- amorphous Ga-Zn oxide (Ga:Zn = 2:1), Ga atom (bonded to 4 O; 3.59 Å from the defect) at an O vacancy (charge 0; the missing O was bonded to 2 Ga and 1 Zn; nearest metals Ga at 1.5 Å, Ga at 1.6 Å, Zn at 3.3 Å, Ga at 3.3 Å and Ga at 3.5 Å): HSE06 on r2SCAN geometries (remark: such values missed their lab check; a learned potential made the glass) quadrupole coupling C_Q of ⁷¹Ga -16.1 MHz